DFT results

crystal  case  theory  remark  result
a 3-atom Re cluster on Si(111), with one CH3 on each top Si atom  lowest form found, unreacted with the surface  PBEsol  the same calculation in r2SCAN+rVV10 missed its lab check; rests on an intact structure that is metastable against reacting with the surface; a cluster changed between flat and heaped in this method; the flat form may be barely stable, or a saddle  Eb/n relative to isolated adatoms (positive = attractive) 3.31 eV; reaction energy for cluster(N) → cluster(N−1) + isolated adatom, all adsorbed 5.09 eV; E_form per atom (vs. bulk metal) 5.41 eV; per-atom atomization energy of the supported cluster, to free atoms and the bare surface 3.38 eV
monolayer MoTe2 with an adsorbed Mn_3 cluster  lowest form found, unreacted with the surface  rev-vdW-DF2  the same calculation in r2SCAN+rVV10 missed its lab check; an atom lies within the surface; includes the cost of raising sunken adatoms to the surface; rests on an intact structure that is metastable against reacting with the surface  Eb/n relative to isolated adatoms (positive = attractive) -1.03 eV
6-atom cobalt cluster supported on α-cristobalite SiO2(101) with Si-H groups at a coverage of 4.9 nm⁻²  lowest form found, unreacted with the surface  HSE06+D3(BJ)//r²SCAN+rVV10  the same calculation in r2SCAN+rVV10 missed its lab check; rests on an intact structure that is metastable against reacting with the surface; the program warned about an electronic state  Eb/n relative to isolated adatoms (positive = attractive) 1.70 eV; per-atom atomization energy of the supported cluster, to free atoms and the bare surface 1.77 eV; dissociation energy into adsorbed 4-atom and 2-atom clusters 2.43 eV
cluster of 5 Mg atoms on adsorbate-free Ge(100) in the p(2×2) buckled-dimer reconstruction  lowest form found, unreacted with the surface  rev-vdW-DF2  the same calculation in r2SCAN+rVV10 missed its lab check; an atom lies within the surface; a larger cell may hold a lower, longer shape; the flat form isn't level  Eb/n relative to isolated adatoms (positive = attractive) 0.12 eV; E_form per atom (vs. bulk metal) -0.25 eV; per-atom atomization energy of the supported cluster, to free atoms and the bare surface 1.63 eV; dissociation energy into adsorbed 3-atom and 2-atom clusters 0.38 eV
cluster of 2 Co atoms on the clean (100) surface of distorted cubic TaN  lowest form found, unreacted with the surface  RPBE  the same calculation in r2SCAN+rVV10 missed its lab check; the intact adatom is only metastable; a soft, vacancy-free slab, unlike the real crystal  Eb/n relative to isolated adatoms (positive = attractive) 0.32 eV; reaction energy for cluster(N) → cluster(N−1) + isolated adatom, all adsorbed 0.63 eV
W_2 cluster on the clean InP(110) surface  lowest form found, including any reaction with the surface  r²SCAN+rVV10  this method missed its lab check; an atom lies within the surface; the lowest form lies wholly beneath the top layer; it reacts with the surface, and a lower structure may well be missing  Eb/n relative to isolated adatoms (positive = attractive) 0.52 eV; E_form per atom (vs. bulk metal) 2.43 eV